Calculated properties

According to transition-state theory on r2SCAN+rVV10, the reaction Si-H* + MoO2Cl2 → Si-MoO2Cl* + HCl (ligand exchange on a hydrogen-ended surface) on Si(100)-(2×1):H, one H per surface dimer atom (1.18 nm² cell) (remark: not checked against measurements) has a log10(rate/s⁻¹) per free site from the gas at 1 Torr, 100 °C of -10.7, a log10(rate/s⁻¹) per free site from the gas at 1 Torr, 200 °C of -8.2, a log10(rate/s⁻¹) per free site from the gas at 1 Torr, 300 °C of -6.5, a log10(rate/s⁻¹) per free site from the gas at 1 Torr, 400 °C of -5.3, a log10 of the rate constant in s⁻¹ from the adsorbed state at 100 °C of -4.0 and a log10 of the rate constant in s⁻¹ from the adsorbed state at 200 °C of -0.5.
At the HSE level, Bi on Se's site in free-standing monolayer 2H-MoSe2 (remark: such sites, shapes and spins missed their lab check) shows a net spin magnetic moment (q = +1) of 2 μB, a nearest-neighbour Bi–Mo distance in charge state +1 of 2.90 Å, a net atomic charge of Bi from Bader analysis, charge state +1 of 0.40 e, a net spin magnetic moment (q = 0) of 1 μB, a nearest-neighbour Bi–Mo distance in charge state 0 of 2.84 Å and a net atomic charge of Bi from Bader analysis, charge state 0 of 0.27 e.